A (001) slab of NaCl-type ScAs (film 8.1 angstroms in thickness) was studied in SOGGA, where its surface energy per unit area equals 0.85 J/m2.
Within MS1, a (11-20) slab of CaZrO3 (R3c) (film 11.3 angstroms in thickness) (remark: doubtful: it includes the strain energy of another functional's geometry) is found to have a surface energy per unit area of 1.21 J/m2.
A (10-10) slab of SrPd2Al (P6_3/mmc) (film 3.8 angstroms in thickness) was studied in GAM (remark: doubtful: it includes the strain energy of another functional's geometry), where its surface energy per unit area equals 1.07 J/m2.
A (001) slab of VMo11 (Immm) (film 6.6 angstroms in thickness) was studied in r2SCAN meta-GGA, where its surface energy per unit area equals 3.09 J/m2.
Within vdW-DF3-opt1, a (110) slab of YScIrZn (F-43m) (film 9.5 angstroms in thickness) (remark: doubtful: it includes the strain energy of another functional's geometry) is found to have a surface energy per unit area of 1.33 J/m2.
Within BEEF-vdW, a (100) slab of Sr2Ca2Bi2S (I4/mmm) (film 10.3 angstroms in thickness) (remark: doubtful: it includes the strain energy of another functional's geometry) is found to have a surface energy per unit area of 0.54 J/m2.
Within HSE06 hybrid DFT, a (10-10) slab of BaLa2Se3 (P-3m1) (film 15.0 angstroms in thickness) (remark: doubtful: it includes the strain energy of another functional's geometry) is found to have a surface energy per unit area of 1.05 J/m2.
A (100) slab of NiAuSn2 (Pmmn) (film 3.8 angstroms in thickness) was studied in SevenNet-l3i5 (machine-learned potential), where its surface energy per unit area equals 0.57 J/m2.
A (100) slab of Pt3Cu4 (I4/mmm) (film 4.1 angstroms in thickness) was studied in DFT (PBEsol), where its surface energy per unit area equals 2.14 J/m2.
A (110) slab of Hf5In3 (P4/mmm) (film 4.3 angstroms in thickness) was studied in BLYP (remark: doubtful: it includes the strain energy of another functional's geometry), where its surface energy per unit area equals 1.07 J/m2.
Within MACE-MPA-0 (machine-learned potential), the (110) surface of NbRhSb (F-43m) (8.7 Å film) is found to have a surface energy per unit area of 1.37 J/m2.
The (10-10) surface of Pd6Sb2P (P-62m) (18.0 Å film) was studied in optB88-vdW (remark: doubtful: it includes the strain energy of another functional's geometry), where its surface energy per unit area equals 0.73 J/m2.
Within r2SCAN meta-GGA, the (100) surface of KPdH (Cmcm) (10.9 Å film) is found to have a surface energy per unit area of 0.36 J/m2.
A (100) slab of Ta4Nb4Mo (I4/mmm) (film 9.8 angstroms in thickness) was studied in HSE12 (remark: doubtful: it includes the strain energy of another functional's geometry), where its surface energy per unit area equals 2.57 J/m2.
A (110) slab of HfRhNiSn (F-43m) (film 4.5 angstroms in thickness) was studied in r2SCAN meta-GGA, where its surface energy per unit area equals 1.47 J/m2.
Within DFT (PBEsol), the (100) surface of RbAg3Se2 (C2/m) (15.0 Å film) is found to have a surface energy per unit area of 0.49 J/m2.